We ran GGA-PBE on the (001) surface of NbSeBr in F-43m (10.3 Å film) and found that its electron affinity is 4.46 eV.
When AlB2P3 (11-20) in P3m1 (film 8.5 angstroms in thickness) is calculated with PBE+D3, the ionization energy is 5.18 eV.